Simulation summary

* Zr3Fe2Cu (space group #123), (110)-oriented surface, film 8.8 angstroms in thickness: r²SCAN surface energy per unit area 1.87 J m-2
* Sr2Pb (space group #62), (110)-oriented surface, film 9.1 angstroms in thickness: vdW-DF3-opt2 (remark: doubtful: it includes the strain energy of another functional's geometry) surface energy per unit area 0.66 J m-2
* CaTi2Ir3 (space group P4/mmm), (110) surface, 8.6 Å film: PBEsol surface energy per unit area 1.92 J m-2
* RbAu2PSe4 (space group I222), (010) surface, 8.0 Å film: HSE06 surface energy per unit area 0.06 J m-2
* La2Ni2Ga (space group #65), (100)-oriented surface, film 3.9 angstroms in thickness: PET-OMat-S (machine-learned potential) surface energy per unit area 0.88 J m-2
* V4W5 (space group #139), (110)-oriented surface, film 13.0 angstroms in thickness: vdW-DF (remark: doubtful: it includes the strain energy of another functional's geometry) surface energy per unit area 2.80 J m-2
* Ni4Zn (space group #87), (110)-oriented surface, film 7.8 angstroms in thickness: MACE-MPA-0 (machine-learned potential) surface energy per unit area 2.74 J m-2
* Ir2In3 (space group P-3m1), (0001) surface, 22.0 Å film: MACE-MPA-0 (machine-learned potential) surface energy per unit area 0.98 J m-2
* InGa2Sn (space group P4/nmm), (101) surface, 8.2 Å film: PBEsol surface energy per unit area 0.39 J m-2
* NbAu2 (space group #191), (10-10)-oriented surface, film 16.0 angstroms in thickness: r2SCAN+SOC (remark: doubtful: it includes the strain energy of another functional's geometry) surface energy per unit area 2.14 J m-2
* Ba2CuN2 (space group #139), (100)-oriented surface, film 6.0 angstroms in thickness: PBEsol surface energy per unit area 0.93 J m-2
* Mo2Ru3Ni (space group P-6m2), (11-20) surface, 6.8 Å film: HSE06 (remark: doubtful: it includes the strain energy of another functional's geometry) surface energy per unit area 2.62 J m-2